DFT results

hexagonal niobium dicarbide (P6/mmm) | DFT (PBEsol) | frequency of the lowest Γ-point optical mode (negative values denote imaginary frequencies): -619.8 cm⁻¹
trigonal C3 V1 W1 Zr1 (P3m1) | PET-OMAD-S (machine-learned potential) | frequency of the lowest Γ-point optical mode (negative values denote imaginary frequencies): 119.3 cm⁻¹
tetragonal Cd1 Hg1 Se2 (P-4m2), on the lattice of CdHgS2 | PBE+D3 | frequency of the lowest Γ-point optical mode (negative values denote imaginary frequencies): -47.28 cm⁻¹
trigonal Hg1 Se2 Te2 Zn3 (P3m1) | PET-OMAD-S (machine-learned potential) | frequency of the lowest Γ-point optical mode (negative values denote imaginary frequencies): 12.53 cm⁻¹
tetragonal C1 N1 Ta1 Ti1 (P4/mmm) | PET-MAD-S 1.6 (machine-learned potential) | frequency of the lowest Γ-point optical mode (negative values denote imaginary frequencies): 136.5 cm⁻¹
monoclinic Pt1 S4 Zr1 (C2/m), -1.6% uniaxial strain along [001] | PET-OMAD-S+D3(BJ) (machine-learned potential) | frequency of the lowest Γ-point optical mode (negative values denote imaginary frequencies): -97.72 cm⁻¹
ThAu2Al2 (P4/nmm), +0.75% biaxial strain in the (110) plane | PET-OMat-S (machine-learned potential) | frequency of the lowest Γ-point optical mode (negative values denote imaginary frequencies): 54.90 cm⁻¹
trigonal C2 Si1 Sn1 (P3m1) | PET-MAD-S 1.6 (machine-learned potential) | frequency of the lowest Γ-point optical mode (negative values denote imaginary frequencies): 70.79 cm⁻¹
Ge3As4 (I-43d) | DFT (PBEsol) | frequency of the lowest Γ-point optical mode (negative values denote imaginary frequencies): 39.00 cm⁻¹
molybdenum disulfide, sheet | optB86b-vdW | frequency of the lowest Γ-point optical mode (negative values denote imaginary frequencies): 279.4 cm⁻¹
HfSiSe (P4/nmm), -2% biaxial strain in the (001) plane | DFT (r2SCAN) (remark: doubtful: it relaxed to a cell whose proportions differ from the given one's by over 8%) | frequency of the lowest Γ-point optical mode (negative values denote imaginary frequencies): 77.88 cm⁻¹
K2TaBiO6 (Fm-3m) | PBE+U | frequency of the lowest Γ-point optical mode (negative values denote imaginary frequencies): -113.7 cm⁻¹
LiO (P42/mmc) | PET-OMAD-S (machine-learned potential) | frequency of the lowest Γ-point optical mode (negative values denote imaginary frequencies): -852.5 cm⁻¹
orthorhombic Ge2 O8 Si1 Sn1 (Cmmm), -0.5% uniaxial strain along [100] | DFT (PBEsol) | frequency of the lowest Γ-point optical mode (negative values denote imaginary frequencies): 146.8 cm⁻¹ | ε∞ (isotropic average): 4.231 | mean long-wavelength refractive index: 2.057
WC-type tantalum nitride | DFT (PBEsol) | frequency of the lowest Γ-point optical mode (negative values denote imaginary frequencies): 532.1 cm⁻¹
rhombohedral C1 Se1 Ti1 Zn1 (R3m) | SevenNet-l3i5 (machine-learned potential) | frequency of the lowest Γ-point optical mode (negative values denote imaginary frequencies): 82.56 cm⁻¹